According to DFT-HSE06, Bi2 Cl3 O3 Y1 (C2/m, no. 12) has a calculated E_g of 4.6 eV.
At the DFT-HSE06 level, Cs1 Cu1 Te1 (P63/mmc, no. 194) shows a calculated E_g of 1.5 eV.
At the DFT-HSE06 level, RbZnAs (P63/mmc) shows a calculated E_g of 1.1 eV.
According to DFT-r2SCAN, Al8 Ta1 W2 (C2/m, no. 12) has a calculated E_g of 0.0 eV.